First-principles data

Task: estimate the r²SCAN result for BaMg3Rh2 intermetallic (P6/mmm).
Answer: electronic density of states at the Fermi level N(EF) 0.40 per eV per atom

Task: estimate the r²SCAN result for Ba2Pt6SnGe (C2/m).
Answer: NN Pt–Ge separation 2.51 Å, NN Pt–Sn separation 2.66 Å and NN Ba–Pt separation 3.24 Å

Task: estimate the r²SCAN result for Ca2InSn intermetallic (P4/mmm).
Answer: plasma energy 4.67 eV, square root of the mean-square Fermi velocity 8.86 ×10⁵ m/s, ρ0λ product 22.3 ×10⁻¹⁶ Ω m², min. plasma freq. 3.60 eV, Drude plasma energy (maximum over directions) 5.13 eV and resistivity–mean free path product along the best axis 21.3 ×10⁻¹⁶ Ω m²

Q: What does r²SCAN give for Li2La2Ti3O10 (I4/mmm)?
A: The electron band mass is 0.67 m_0.